DFT results

N$_{i}$–V$_{Al}$ in Al$_5$W (P6$_3$22) (one Al removed from the 2d site) was studied in RPBE (remark: not checked against measurements; probably only metastable against splitting into two defects), where its formation energy above that of the most favorable N site, at the Al-rich extreme where the formation energy of a native defect falls to zero equals 2.48 eV, its formation energy above that of the most favorable N site, at the W-rich extreme where the formation energy of a native defect falls to zero equals 2.00 eV and its formation energy above that of the most favorable N site, for chemical potentials at the middle of their allowed range equals 2.24 eV.
Within DFT (PBEsol), N$_{i}$–V$_{Al}$ in AuAl (P2$_1$/m) (vacancy on the 2e Al site whose nearest neighbor is Au at 2.59 Å, in a hole beside the vacant site, cell with β = 92°) (remark: not checked against measurements; a lower pair with a displaced host atom isn't counted; only metastable, as the same atoms are lower as a pair) is found to have a formation energy above that of the most favorable N site, at the Au-rich extreme where the formation energy of a native defect falls to zero of 1.12 eV, a formation energy above that of the most favorable N site, at the Al-rich extreme where the formation energy of a native defect falls to zero of 3.03 eV and a formation energy above that of the most favorable N site, for chemical potentials at the middle of their allowed range of 2.08 eV.
Within DFT (PBEsol), interstitial N next to a vacancy of Ca in Al2Ca (Fd-3m) (remark: not checked against measurements; a host atom left its site as it relaxed) is found to have a formation energy above that of the most favorable N site, at the Al-rich extreme where the formation energy of a native defect falls to zero of 0.91 eV, a formation energy above that of the most favorable N site, at the Ca-rich extreme where the formation energy of a native defect falls to zero of 2.92 eV and a formation energy above that of the most favorable N site, for chemical potentials at the middle of their allowed range of 1.92 eV.
N at a vacancy of Pt near Pt on Al's site in Pt2Al3 (P-3m1) (replacing one 2d Al atom) was studied in r2SCAN meta-GGA (remark: not checked against measurements; a lower pair with a displaced host atom isn't counted), where its formation energy above that of the most favorable N site, at the Pt-rich extreme where the formation energy of a native defect falls to zero equals 0.33 eV, its formation energy above that of the most favorable N site, at the Al-rich extreme where the formation energy of a native defect falls to zero equals 4.07 eV and its formation energy above that of the most favorable N site, for chemical potentials at the middle of their allowed range equals 1.90 eV.